With ωB97M-V//ωB97X-D3(BJ), we obtain for the gas-phase protolysis MnCp2 + HCOOH → Mn(HCOO)Cp + CpH (remark: this method missed its lab check on activation energies; a ground state's spin is unsure) an activation enthalpy at 298 K (from separated reactants, sextet path) of -2.9 kJ/mol. Calculations on the protolysis of Hf(N(CH₃)₂)4 by CH₃OH in the gas phase, giving Hf(N(CH₃)₂)3(CH₃O) and HN(CH₃)₂ with ωB97M-V//ωB97X-D3(BJ) (remark: this method missed its lab check on activation energies) yield an activation enthalpy ΔH‡ at 298 K for the singlet pathway from isolated reactants of -42.3 kJ/mol.